First-principles data

caesium hexafluorohafnate [#164]
functional: B3LYP
highest phonon at Γ with LO-TO splitting: 570 cm⁻¹

brucite magnesium dihydroxide [#164]
functional: BLYP
highest phonon at Γ with LO-TO splitting: 3742 cm⁻¹

spinel cadmium dichromium tetraoxide [#227]
functional: r2SCAN+U
remark: with HSE06's ε∞
highest phonon at Γ with LO-TO splitting: 692 cm⁻¹

B1 table salt
functional: LDA
highest phonon at Γ with LO-TO splitting: 270 cm⁻¹
LO phonon at Γ: 270 cm⁻¹
measured: zone-centre LO phonon 265 cm⁻¹ (derived from TO frequency and measured dielectric constants, Lyddane-Sachs-Teller relation)